Simulation summary

r²SCANh gives Sr16Ni15IrO48 (Cm) (remark: the magnetic order is undecided) a maximum on-site magnetic moment of 0.52 Bohr magnetons and a spontaneous magnetization of 0.01 T.